Simulation summary

Task: estimate the DFT-PBEsol result for pyrite-type ZnSe2 (Pa-3, No. 205).
Answer: shear modulus (Hill average) 30.11 GPa, Young's modulus (Hill average) 78.73 GPa, elastic constant C11 95.59 GPa, elastic constant C12 54.47 GPa and elastic constant C44 38.88 GPa

Q: What does SevenNet-0 (machine-learned potential) give for Cu2InScO4 (P-3m1)?
A: The shear modulus (Hill average) is 32.94 GPa, the Young's modulus (Hill average) is 91.04 GPa, the elastic constant C11 is 172.3 GPa, the elastic constant C12 is 79.03 GPa, the elastic constant C13 is 98.80 GPa and the elastic constant C33 is 315.6 GPa.

Task: estimate the SevenNet-l3i5 (machine-learned potential) result for PdNiIn2 (P21/m).
Answer: shear modulus (Hill average) 21.55 GPa and Young's modulus (Hill average) 60.45 GPa

Task: estimate the MACE-MPA-0 (machine-learned potential) result for tetragonal ScCrGa2 (P4/mmm, No. 123) (remark: not the ground state).
Answer: shear modulus (Hill average) 40.35 GPa, Young's modulus (Hill average) 102.7 GPa, Poisson's ratio (Hill average) 0.272, longitudinal speed of sound in a polycrystal 4.667 km/s, transverse speed of sound in a polycrystal 2.611 km/s and elastic Debye temperature 339.3 K

Q: What does SevenNet-l3i5 (machine-learned potential) give for tetragonal Sr2RuPbO6 (P4/mmm, No. 123)?
A: The shear modulus (Hill average) is 55.74 GPa, the Young's modulus (Hill average) is 145.2 GPa, the elastic constant C11 is 248.0 GPa, the elastic constant C12 is 69.64 GPa, the elastic constant C13 is 62.59 GPa and the elastic constant C33 is 219.0 GPa.

Task: estimate the EAM (force field) result for orthorhombic Fe2PdPtNi4 (Pmm2, No. 25).
Answer: shear modulus (Hill average) 53.90 GPa, Young's modulus (Hill average) 146.1 GPa, Poisson's ratio (Hill average) 0.355, longitudinal speed of sound in a polycrystal 4.607 km/s, transverse speed of sound in a polycrystal 2.184 km/s and elastic Debye temperature 320.4 K

Q: What does PET-OMAD-S (machine-learned potential) give for orthorhombic CuGaSSe (Aem2, No. 39)?
A: The shear modulus (Hill average) is 28.90 GPa, the Young's modulus (Hill average) is 76.51 GPa, the highest zone-centre vibration of the computed cell is 366.6 cm⁻¹, the energy relative to the I212121 order is 31.86 meV/atom, the Poisson's ratio (Hill average) is 0.323 and the longitudinal speed of sound in a polycrystal is 4.663 km/s.

Task: estimate the PET-OMAD-S (machine-learned potential) result for rhombohedral ZrTi4Nb3N8 (R3m, No. 160).
Answer: shear modulus (Hill average) 142.1 GPa, Young's modulus (Hill average) 362.1 GPa, elastic constant C11 439.3 GPa, elastic constant C12 148.1 GPa, elastic constant C13 206.2 GPa and elastic constant C33 408.1 GPa